DFT results

rock-salt plutonium antimonide (001) surface, 15.3 Å thick film; optB86b-vdW; work function 4.19 eV